Computed values

LAK on r²SCAN geometries gives an In atom (bonded to 5 O; 2.94 Å from the defect) at an O vacancy (charge +2; the missing O was bonded to 4 In; nearest metals In at 2.4 Å, In at 2.4 Å, In at 2.7 Å, In at 2.9 Å and Zn at 3.6 Å) in indium zinc oxide (amorphous, 2 In per 1 Zn) (remark: such values missed their lab check, which had only other elements; a learned potential made the glass) a ¹¹⁵In quadrupolar coupling constant C_Q of 438 MHz.
LAK on r²SCAN geometries gives an In atom (neighbours O at 2.15, 2.18, 2.19 and 2.19 Å; H at 1.84 Å; nearest metal Zn at 2.86 Å; 1.84 Å from the defect) at an O vacancy holding one H (charge -1; as H on metal; the missing O was bonded to 4 In; nearest metals In at 1.7 Å, In at 2.4 Å, In at 2.4 Å, In at 2.8 Å and Zn at 3.4 Å) in indium zinc oxide (amorphous, 5 In per 1 Zn) (remark: such values missed their lab check, which had only other elements; a learned potential made the glass; metals trap two of the electrons, and in HSE06 such forms are almost never as stable as charge +1) a ¹¹⁵In quadrupolar coupling constant C_Q of 296 MHz and a quadrupole asymmetry parameter η of 0.39.
HSE06 on r²SCAN geometries gives an In atom (bonded to 6 O; 3.68 Å from the defect) at an O vacancy (charge 0; the missing O was bonded to 1 In and 3 Zn; nearest metals Zn at 1.6 Å, In at 1.6 Å, Zn at 2.2 Å, Zn at 2.8 Å and In at 3.3 Å) in indium zinc oxide (amorphous, 1 In per 2 Zn) (remark: such values missed their lab check, which had only other elements; a learned potential made the glass; it may ionize in a larger cell) a ¹¹⁵In quadrupolar coupling constant C_Q of -106 MHz.
HSE06 on r²SCAN geometries gives an In atom (bonded to 6 O; 3.77 Å from the defect) at an O vacancy with one H 4.0 Å away (charge -1; as H on metal; the missing O was bonded to 1 In, 1 Ga and 1 Zn; the metals nearest to the vacant site are Ga at 1.4 Å, In at 1.7 Å, Zn at 2.2 Å, Zn at 3.3 Å and In at 3.5 Å) in InGaZnO₄ in the amorphous state (remark: such values missed their lab check, which had only other elements; a learned potential made the glass; metals trap two of the electrons, and in HSE06 such forms are almost never as stable as charge +1) a ¹¹⁵In quadrupolar coupling constant C_Q of -276 MHz.
HSE06 on r²SCAN geometries predicts that an In atom (with a share of the trapped electrons; neighbours O at 2.10, 2.19, 2.21, 2.34 and 2.50 Å; nearest metal In at 2.74 Å; 2.72 Å from the defect) at interstitial H (charge -1; as a hydroxyl; nearest metals In at 2.6 Å, In at 2.7 Å, In at 2.7 Å, In at 3.0 Å and In at 3.1 Å) in amorphous In-Ga-Zn oxide (In:Ga:Zn = 4:1:1) (remark: such values missed their lab check, which had only other elements; a learned potential made the glass; it may ionize in a larger cell; metals trap two of the electrons, and in HSE06 such forms are almost never as stable as charge +1; the sign means little, as η is near 1) has a ¹¹⁵In quadrupolar coupling constant C_Q of 333 MHz and a quadrupole asymmetry parameter η of 0.94.
HSE06 on r²SCAN geometries predicts that an In atom (bonded to 6 O; 3.52 Å from the defect) at interstitial H (charge +1; as a hydroxyl; nearest metals In at 2.6 Å, Ga at 2.6 Å, In at 2.7 Å, In at 2.8 Å and In at 3.5 Å) in amorphous In-Ga oxide (In:Ga = 2:1) (remark: such values missed their lab check, which had only other elements; a learned potential made the glass) has a ¹¹⁵In quadrupolar coupling constant C_Q of 324 MHz.
LAK on r²SCAN geometries predicts that an In atom (bonded to 5 O; 2.29 Å from the defect) at an O vacancy holding one H (charge +1; as H on metal; the missing O was bonded to 4 In; nearest metals In at 2.1 Å, In at 2.3 Å, In at 2.3 Å, In at 2.5 Å and In at 3.1 Å) in a-In–Ga–Zn–O with cation ratio In:Ga:Zn = 3:1:1 (remark: such values missed their lab check, which had only other elements; a learned potential made the glass) has a ¹¹⁵In quadrupolar coupling constant C_Q of -295 MHz.
HSE06 on r²SCAN geometries gives an In atom (bonded to 6 O at 2.17 to 2.30 Å) in indium gallium oxide (amorphous, 1 In per 1 Ga) (pristine, quenched model 8) (remark: such values missed their lab check, which had only other elements; a learned potential made the glass) a ¹¹⁵In quadrupolar coupling constant C_Q of -204 MHz.
DFT (r2SCAN) predicts that an In atom (with a share of the trapped electrons; neighbours O at 2.09, 2.15, 2.22 and 2.27 Å; nearest metal Zn at 2.61 Å; 2.78 Å from the defect) at interstitial H (charge -1; as a hydroxyl; nearest metals Zn at 2.3 Å, Zn at 2.5 Å, Zn at 2.5 Å, Zn at 2.5 Å and In at 2.8 Å) in indium zinc oxide (amorphous, 1 In per 5 Zn) (remark: such values missed their lab check, which had only other elements; a learned potential made the glass; it may ionize in a larger cell; metals trap two of the electrons, and in HSE06 such forms are almost never as stable as charge +1; includes a lasting rearrangement of the glass; the sign means little, as η is near 1) has a ¹¹⁵In quadrupolar coupling constant C_Q of -138 MHz and a quadrupole asymmetry parameter η of 0.91.
LAK on r²SCAN geometries predicts that an In atom (bonded to 6 O; 3.55 Å from the defect) at an O vacancy (charge +2; the missing O was bonded to 1 Ga and 3 Zn; nearest metals Zn at 2.2 Å, Ga at 2.2 Å, Zn at 2.2 Å, Zn at 2.6 Å and Ga at 3.2 Å) in a-In–Ga–Zn–O with cation ratio In:Ga:Zn = 2:1:3 (remark: such values missed their lab check, which had only other elements; a learned potential made the glass; includes a lasting rearrangement of the glass) has a ¹¹⁵In quadrupolar coupling constant C_Q of 193 MHz.
DFT (r2SCAN) predicts that an In atom (bonded to 6 O at 2.10 to 2.34 Å) in a-In–Ga–Zn–O with cation ratio In:Ga:Zn = 3:2:1 (pristine, quenched model 8) (remark: such values missed their lab check, which had only other elements; a learned potential made the glass) has a ¹¹⁵In quadrupolar coupling constant C_Q of 180 MHz and a quadrupole asymmetry parameter η of 0.84.
DFT (r2SCAN) predicts that an In atom (bonded to 6 O; 2.97 Å from the defect) at interstitial H (charge +1; as a hydroxyl; nearest metals In at 2.4 Å, Zn at 2.5 Å, In at 2.6 Å, In at 2.7 Å and In at 3.0 Å) in a-In–Ga–Zn–O with cation ratio In:Ga:Zn = 5:1:6 (remark: such values missed their lab check, which had only other elements; a learned potential made the glass) has a ¹¹⁵In quadrupolar coupling constant C_Q of -138 MHz and a quadrupole asymmetry parameter η of 0.56.
HSE06 on r²SCAN geometries gives an In atom (bonded to 6 O at 2.16 to 2.57 Å) in a-In–Ga–Zn–O with cation ratio In:Ga:Zn = 5:1:3 (pristine, quenched model 6) (remark: such values missed their lab check, which had only other elements; a learned potential made the glass) a ¹¹⁵In quadrupolar coupling constant C_Q of -154 MHz.